At the PET-OMat-S (machine-learned potential) level, TaNbSe<sub>8</sub> (P422, tetragonal) shows a ΔE<sub>f</sub> of -0.53 eV atom⁻¹.
According to vdW-DF-C09, Sb<sub>4</sub>Te<sub>3</sub> (R-3m, rhombohedral) (remark: doubtful: it includes the strain energy of another functional's geometry) has a ΔE<sub>f</sub> of -0.09 eV atom⁻¹.
According to DFT (LDA), V<sub>3</sub>Pd<sub>7</sub> (C2/m, monoclinic) (spins ferromagnetic) (remark: doubtful: it includes the strain energy of another functional's geometry) has a ΔE<sub>f</sub> of -0.19 eV atom⁻¹.
According to DFT-r2SCAN, RuNi<sub>3</sub>Pt<sub>2</sub> (P3m1, trigonal) (remark: doubtful: it includes the strain energy of another functional's geometry) has a ΔE<sub>f</sub> of 0.09 eV atom⁻¹.